DFT-HSE06 run on MgBeGe₂As₄ [#82] finished: calculated bandgap = 1.3 eV
DFT-r2SCAN run on HfAuCoZn [#216] (remark: not the ground state; without LO-TO splitting) finished: highest Γ-point phonon frequency = 175 cm^-1
MACE-MPA-0 (machine-learned potential) run on Ni₂CuAl₅ [#6] finished: volume per atom = 13 Å³/atom
WC run on β-platinic oxide finished: volume per atom = 11 Å³/atom